First-principles data

compound; case; theory; remark; result
clean (110) facet of Mo; "reaction [C2H5O]* + MoO2Cl2 → Cl* + [C2H5O]MoO2Cl* at a full inhibitor layer of ethanol (bound by EtOH → C2H5O* + ½ H2; 5.9 per nm²), lateral cell area: 1.54 nm²"; rev-vdW-DF2//r²SCAN+rVV10; "not checked against measurements; other bonds change too; the separated products may be too high"; ΔE_r for non-interacting reactants going to non-interacting products -0.55 eV
clean (0001) facet of Ru; "reaction Hf(NMe2)4 → C8H23HfN4* + H* (by C-H scission; Hf(NMe2)4 = tetrakis(dimethylamido)hafnium) at a full inhibitor layer of methoxytrimethylsilane (bound by SiMe3(OMe) → SiC4H11O* + ½ H2; 2.5 per nm²), less one molecule per cell,, lateral cell area: 1.57 nm²"; r²SCAN+rVV10; "not checked against measurements; no path to this product was searched; the inhibitors move aside, over an unknown barrier"; reaction energy to the adsorbed products, relative to the separated reactants -2.08 eV